Computed values

At the rev-vdW-DF2 level, an ordered monolayer of the carboxylic acid C8H8O2 (R-COOH → RCOO* + ½ H2, R = benzyl) on Co(0001) (clean surface) (2-molecule cell, 3.81 molecules/nm²) shows a number of adsorbate–surface bonds averaged over the molecules of 2 per molecule and an average O(molecule)–Co(surface) bond distance of 1.97 Å. At the rev-vdW-DF2 level, an ordered monolayer of the sulfonic acid C6H6O3S (R-SO3H → RSO3* + ½ H2, R = phenyl) on bare Cu(100) (5.26 molecules per nm², 2 per cell) shows a number of adsorbate–surface bonds averaged over the molecules of 3 per molecule and an average O(molecule)–Cu(surface) bond distance of 2.09 Å. According to rev-vdW-DF2, an ordered monolayer of the amine C6H7N (R-NH2 → RNH2*, R = phenyl) on bare (10-10)-oriented AlN surface (2-molecule cell, 4.32 molecules/nm²) (remark: protons moved, so the layer isn't quite the equation's product) has a number of adsorbate–surface bonds averaged over the molecules of 1.5 per molecule, an average N(molecule)–Al(surface) bond distance of 1.88 Å and an adsorbate carbon to surface aluminum bond length of 2.23 Å. According to rev-vdW-DF2, an ordered monolayer of the carboxylic acid C7H6O2 (R-COOH → RCOO* + H*, R = phenyl, H* on a surface anion) on pristine m-ZrO2(001) (1-molecule cell, 3.73 molecules/nm²) (remark: includes a rearrangement of the surface) has a number of adsorbate–surface bonds averaged over the molecules of 3 per molecule and an average O(molecule)–Zr(surface) bond distance of 2.37 Å. At the rev-vdW-DF2 level, an ordered monolayer of the phosphonic acid C4H11O3P (R-PO(OH)2 → RPO3H* + ½ H2, R = butyl) on bare Ta(110) (5.21 molecules per nm², 2 per cell) shows a number of adsorbate–surface bonds averaged over the molecules of 3 per molecule. According to rev-vdW-DF2, an ordered monolayer of the carboxylic acid C7H6O2 (R-COOH → RCOO* + ½ H2, R = phenyl) on Au(111) (clean surface) (2-molecule cell, 4.58 molecules/nm²) (remark: without the herringbone reconstruction) has a number of adsorbate–surface bonds averaged over the molecules of 2 per molecule and an average O(molecule)–Au(surface) bond distance of 2.23 Å. At the rev-vdW-DF2 level, an ordered monolayer of the phosphonic acid C6H2F5O3P (R-PO(OH)2 → RPO3H* + H*, R = pentafluorophenyl, H* on a surface anion) on uncoated wurtzite-phase ZnO (10-10) (1-molecule cell, 2.98 molecules/nm²) shows a number of adsorbate–surface bonds averaged over the molecules of 2 per molecule and an average O(molecule)–Zn(surface) bond distance of 1.96 Å. At the rev-vdW-DF2 level, an ordered monolayer of the carboxylic acid C7H6O2 (R-COOH → RCOO* + H*, R = phenyl, H* on a surface anion) on bare (110)-oriented RuO2 surface (2-molecule cell, 5.1 molecules/nm²) (remark: r2SCAN+rVV10's magnetism here may be an artefact; not every molecule is bonded to the surface; protons moved, so the layer isn't quite the equation's product; without spin, though the layer may be magnetic) shows a number of adsorbate–surface bonds averaged over the molecules of 1 per molecule and an average O(molecule)–Ru(surface) bond distance of 2.08 Å. According to rev-vdW-DF2, an ordered monolayer of the carboxylic acid C7HF5O2 (R-COOH → RCOO* + ½ H2, R = pentafluorophenyl) on Pt(111) (clean surface) (1-molecule cell, 3 molecules/nm²) has a number of adsorbate–surface bonds averaged over the molecules of 2 per molecule and an average O(molecule)–Pt(surface) bond distance of 2.10 Å. At the rev-vdW-DF2 level, an ordered monolayer of the aminosilane C10H17NSi (O-H* + R-SiMe2(NMe2) → O-SiMe2R* + HNMe2, R = phenyl) on α-quartz SiO2(10-10) with 7.6 vicinal silanols per nm² (2-molecule cell, 2.55 molecules/nm²) shows a number of adsorbate–surface bonds averaged over the molecules of 1 per molecule and an average Si(molecule)–O(surface) bond distance of 1.71 Å.